cubic MoBaO3 by r2SCAN → theoretical density 7.01 g cm⁻³, decomposition energy (negative if stable) -24 meV per atom, E_coh per atom 5.88 eV atom⁻¹, electronic DOS g(EF) 0.31 per eV per atom [measured: density = 7.079 g/cm³ (perovskite type, X-ray cell volume)]
barium strontium beryllium fluoride (BaSr3Be4F16) (P-4) by r2SCAN → formation enthalpy -3.90 eV atom⁻¹